Task: estimate the DFT (PBEsol) result for Ga substituting for Pt in Pt2Si (I4/mmm) (3.12% Ga).
Answer: mean density of states in a window of roughly ±0.4 eV centred on EF 0.311 states/eV per atom

Q: What does DFT-LDA give for the (100) Pd₇Fe₅ surface (C2/m) (6.6 Å film) (remark: doubtful: it includes the strain energy of another functional's geometry)?
A: The surface energy γ is 2.64 J/m^2.

Task: estimate the optB88-vdW result for a neutral rhodium vacancy (VRh) in Rh₆In₃B₂Sn₂ (P-62m) (26-atom cell, from the pure elements) (remark: doubtful: it includes the strain energy of another functional's geometry).
Answer: defect formation enthalpy ΔHf 1.52 eV

Q: What does r2SCAN meta-GGA give for the (010) surface of In4AlN5 (Cm) (6.9 Å film)?
A: The surface energy γ is 1.60 J/m^2.

Task: estimate the SevenNet-l3i5 (machine-learned potential) result for a neutral native tantalum interstitial (Taᵢ) in TaCu₃S₃Te (R3m) (32-atom cell, from the pure elements).
Answer: defect formation enthalpy ΔHf 1.37 eV

Task: estimate the MACE-MPA-0 (machine-learned potential) result for ZnHgSeTe (Pmn2₁).
Answer: bulk modulus B0 41 GPa

Q: What does mBEEF give for Fe₉W₂Hf (R-3m)?
A: The mean density of states in a window of roughly ±0.4 eV centred on EF is 0.802 states/eV per atom, the near-EF spin polarization is -1.61 % and the max. atomic spin moment ms is 2.473 Bohr magnetons.

Q: What does DFT (PBEsol) give for the (11-20) Zn₂HgBeS₄ surface (R3m) (9.4 Å film)?
A: The calculated direct gap Eg,dir is 1.732 eV.